{"formula": "SiGe (F-43m) with In on 0.926% of the Si sites (2.2×10²⁰ cm⁻³)", "case": "ordered alloy, periodic array of neutral dopants, at the undoped r2SCAN lattice, no spin-orbit coupling", "xc": "r2SCAN", "remark": "not checked against measurements", "Fermi level below the valence band edge (undoped host with as many holes in jellium) [eV]": 0.137}
{"formula": "reaction Ni(dmap)2(g) + 2 SiH3CH3(g) → NiSi2(s) + 2 CH3CHCHN(CH3)CH3(g) + 2 CO(g) + 7 H2(g)", "case": "dmap: 1-dimethylamino-2-propoxide", "xc": "rev-vdW-DF2", "remark": "this method missed its lab check, putting depositions too far uphill", "electronic reaction energy [eV]": 3.75, "reaction free energy with each gas at 1 bar (200 °C) [eV]": -2.68, "reaction free energy with each gas at 1 bar (300 °C) [eV]": -3.79, "reaction free energy with each gas at 1 bar (400 °C) [eV]": -4.91}